copper dichloride [I4_1/a] by DFT (r2SCAN) => shear modulus 11 GPa, Young's modulus 27 GPa
niobium(IV) oxide [P2_1/c] by DFT (r2SCAN) => shear modulus 87 GPa, Young's modulus 232 GPa [observed: NbO2 (tetragonal, I41/a): shear modulus = 97.19 GPa (296 K, Hill average from single-crystal constants, ultrasonic pulse)]
YCo2NiZn2 [Cmmm] by DFT (r2SCAN) => shear modulus 62 GPa, Young's modulus 157 GPa
infinite-layer CuSrO2 by r2SCAN+U => shear modulus 74 GPa, Young's modulus 185 GPa